First-principles data

Calculations on Sc2HfPd3 (Cmmm) with r²SCAN yield a C_abs/V of a small sphere in water (400–700 nm) of 29 μm²/μm³ and a C_abs/V of a small sphere in water (700–1350 nm) of 6.7 μm²/μm³.
Calculations on Y3Ni2Al6 (Im-3m) with r²SCAN yield a C_abs/V of a small sphere in water (400–700 nm) of 13 μm²/μm³ and a C_abs/V of a small sphere in water (700–1350 nm) of 3.9 μm²/μm³.
With r²SCAN, we obtain for Ta4CN (C2/m) a C_abs/V of a small sphere in water (400–700 nm) of 14 μm²/μm³ and a C_abs/V of a small sphere in water (700–1350 nm) of 6.2 μm²/μm³.
With r²SCAN+rVV10, we obtain for BaIn2As (P4mm) a C_abs/V of a small sphere in water (400–700 nm) of 9.7 μm²/μm³ and a C_abs/V of a small sphere in water (700–1350 nm) of 3.9 μm²/μm³.
Calculations on Ba5AcS6 (C2/m) with r²SCAN+rVV10 yield a C_abs/V of a small sphere in water (400–700 nm) of 0.31 μm²/μm³ and a C_abs/V of a small sphere in water (700–1350 nm) of 12 μm²/μm³.
With r²SCAN, we obtain for Sr2Mo3As3 (P-6m2) a C_abs/V of a small sphere in water (400–700 nm) of 8.5 μm²/μm³ and a C_abs/V of a small sphere in water (700–1350 nm) of 2.5 μm²/μm³.
With r²SCAN, we obtain for Ca2Pd3Ga4Al (P-4m2) a C_abs/V of a small sphere in water (400–700 nm) of 32 μm²/μm³ and a C_abs/V of a small sphere in water (700–1350 nm) of 3.2 μm²/μm³.
With r²SCAN, we obtain for NbAlB4 (Immm) a C_abs/V of a small sphere in water (400–700 nm) of 15 μm²/μm³ and a C_abs/V of a small sphere in water (700–1350 nm) of 6.2 μm²/μm³.
With r²SCAN, we obtain for Y3Ir2Pd (Cmmm) a C_abs/V of a small sphere in water (400–700 nm) of 25 μm²/μm³ and a C_abs/V of a small sphere in water (700–1350 nm) of 5.4 μm²/μm³.
Calculations on Y2IrSn6 (Cmmm) with r²SCAN yield a C_abs/V of a small sphere in water (400–700 nm) of 15 μm²/μm³ and a C_abs/V of a small sphere in water (700–1350 nm) of 6.5 μm²/μm³.
With r²SCAN, we obtain for Pt7Sn (Fm-3m) a C_abs/V of a small sphere in water (400–700 nm) of 15 μm²/μm³ and a C_abs/V of a small sphere in water (700–1350 nm) of 3.1 μm²/μm³.
Calculations on Sr4Ir2Zn3 (C2/m) with r²SCAN yield a C_abs/V of a small sphere in water (400–700 nm) of 25 μm²/μm³ and a C_abs/V of a small sphere in water (700–1350 nm) of 8.0 μm²/μm³.
With r²SCAN, we obtain for W2MoAl4Ge2 (C2) a C_abs/V of a small sphere in water (400–700 nm) of 8.9 μm²/μm³ and a C_abs/V of a small sphere in water (700–1350 nm) of 4.4 μm²/μm³.
With r²SCAN, we obtain for MgZr5Ir6 (Immm) a C_abs/V of a small sphere in water (400–700 nm) of 13 μm²/μm³ and a C_abs/V of a small sphere in water (700–1350 nm) of 4.8 μm²/μm³.
With r²SCAN, we obtain for Nb5B2As (I4/mcm) a C_abs/V of a small sphere in water (400–700 nm) of 12 μm²/μm³ and a C_abs/V of a small sphere in water (700–1350 nm) of 4.6 μm²/μm³.
With r²SCAN, we obtain for ScNi4Al3 (R-3m) a C_abs/V of a small sphere in water (400–700 nm) of 19 μm²/μm³ and a C_abs/V of a small sphere in water (700–1350 nm) of 7.5 μm²/μm³.